Within r2SCAN, ZnPd5Sc6 (No. 65) is found to have a mean Bader basin volume (Sc) of 11.1 Å³, a mean Bader basin volume (Pd) of 25.5 Å³ and a mean Bader basin volume (Zn) of 21.5 Å³.
Ti9W4Co (P63/mmc) was studied in r2SCAN, where its mean Bader basin volume (Ti) equals 13.0 Å³, its mean Bader basin volume (W) equals 23.9 Å³ and its mean Bader basin volume (Co) equals 23.2 Å³.
Within r2SCAN+rVV10, C13H32Br2N2O2 (P1) is found to have a mean Bader basin volume (C) of 8.4 Å³, a mean Bader basin volume (H) of 5.5 Å³, a mean Bader basin volume (O) of 20.2 Å³, a mean Bader basin volume (N) of 7.2 Å³ and a mean Bader basin volume (Br) of 40.5 Å³.
NpMgTlCl6 (No. 163) was studied in r2SCAN+U, where its mean Bader basin volume (Tl) equals 34.4 Å³, its mean Bader basin volume (Mg) equals 5.6 Å³, its mean Bader basin volume (Np) equals 21.7 Å³ and its mean Bader basin volume (Cl) equals 34.9 Å³.